Simulation summary

At the r²SCAN on r²SCAN+rVV10 geometries level, a surface W atom (bonded to 10 W, and to N of the adsorbate; 0.1 Å above the adsorbate-free surface's top heavy atom) beside intact adsorbed NMe3 on bare W(110) (coverage 0.88 per nm²) shows an atoms-in-molecules (AIM) charge on W in the ground state of 0.21 e and a Bader charge on core-ionised W, counting the hole's positive charge of -0.36 e.